Simulation summary

crystal & space group & case & method & result \\
\hline
CdLuZnZr & No. 139 & - & vdW-DF-cx & density of states within about 0.2 eV of the Fermi level 0.943 states/eV per atom \\
AsCaPd & No. 187 & - & PBEsol+SOC & density of states within about 0.2 eV of the Fermi level 0.455 states/eV per atom; mean Fermi velocity 6.175 10⁵ m/s \\
MoRu2RhAl2 & P4mm & - & revTPSS & density of states within about 0.2 eV of the Fermi level 0.558 states/eV per atom \\
As$_3$Ga$_3$InN & No. 6 & ε$_{biax}$ = +3% in the (010) plane & PBEsol & density of states within about 0.2 eV of the Fermi level 0.092 states/eV per atom; energy relative to the unstrained cell 17.96 meV/atom; mean in-plane stress, positive in tension 4.467 GPa \\
MoRu$_3$ & No. 194 & - & AM05 & density of states within about 0.2 eV of the Fermi level 0.915 states/eV per atom \\
Ge$_2$NiPt & No. 26 & - & HSE06 & density of states within about 0.2 eV of the Fermi level 0.195 states/eV per atom \\
AuZr$_3$ & No. 223 & keeping the Ti$_3$Au lattice & r2SCAN+SOC & density of states within about 0.2 eV of the Fermi level 0.773 states/eV per atom \\
Cr$_2$V & No. 139 & - & r2SCAN+SOC & density of states within about 0.2 eV of the Fermi level 0.492 states/eV per atom \\
FeSiY & No. 129 & - & optB88-vdW & density of states within about 0.2 eV of the Fermi level 0.916 states/eV per atom \\
AgCu$_4$Sr & No. 216 & - & rMGGAC & density of states within about 0.2 eV of the Fermi level 0.587 states/eV per atom \\
CNRuW & No. 109 & - & r2SCAN & density of states within about 0.2 eV of the Fermi level 0.554 states/eV per atom \\
Co$_2$IrTi & No. 123 & keeping the TiIrPt$_2$ lattice & SCAN & density of states within about 0.2 eV of the Fermi level 0.494 states/eV per atom; mean Fermi velocity 3.203 10⁵ m/s; spin polarisation near the Fermi level -54.22 %; largest spin moment on one atom 1.692 μB \\
Lu3C2 & P-3m1 & on the lattice of Y3C2 & r2SCAN & density of states within about 0.2 eV of the Fermi level 0.265 states/eV per atom; Drude plasma energy (mean over directions) 1.988 eV; Drude plasma energy (in the basal plane) 2.427 eV; Drude plasma energy (along c) 0.289 eV; resistivity times mean free path, ρλ (mean over directions) 44.85 10⁻¹⁶ Ω m²; resistivity times mean free path, ρλ (in the basal plane) 30.14 10⁻¹⁶ Ω m² \\
Al$_2$Ga$_3$N$_3$P$_2$ & No. 160 & keeping the Ga$_3$Al$_2$N$_3$As$_2$ lattice & TASK & density of states within about 0.2 eV of the Fermi level 0.045 states/eV per atom \\
GeV$_6$W & No. 200 & - & HSE06 & density of states within about 0.2 eV of the Fermi level 0.492 states/eV per atom; shear modulus (Hill average) 89.70 GPa; Young's modulus (Hill average) 236.6 GPa; elastic constant C11 339.2 GPa; elastic constant C12 156.9 GPa; elastic constant C44 88.75 GPa \\
TaTi$_2$ & No. 63 & - & r2SCAN & density of states within about 0.2 eV of the Fermi level 1.159 states/eV per atom \\